Compound  Space group  System  Functional  Remark  Isotropic ⁹¹Zr HFCC [MHz]
monoclinic ZrO2  P21/c  interstitial Zr, charge +3, spin 1/2, about C1 symmetry, nucleus: Zr with 7 O at 2.01 to 2.36 Å and 1 Zr at 2.57 Å, 2.57 Å from the atom with the most spin  PBEsol on HSE06 geometries  hardly checked against measurements for such a metal; much of the isotropic part may be the PAW potential's error; the isotropic part is numerically unsure by about 3 MHz; the orbital term is left out, and may be large; the isotropic part lacks core polarization  15.6
ordered Hf0.5Zr0.5O2  Pc  (V_Hf + V_O) complex, polar orthorhombic phase, Hf and Zr in alternate (001) planes, charge -3, spin 1/2, on the O site with 2 Hf and 1 Zr at a mean 2.11 Å, about C1 symmetry, nucleus: Zr with 7 O at 2.04 to 2.28 Å, 3.55 Å from the atom with the most spin  r²SCAN on HSE06 geometries  hardly checked against measurements for such a metal; much of the isotropic part may be the PAW potential's error; the isotropic part is numerically unsure by about 3 MHz; the orbital term is left out, and may be large; the isotropic part lacks core polarization; in a test radical the isotropic part was over 25% off the all-electron value  -14.5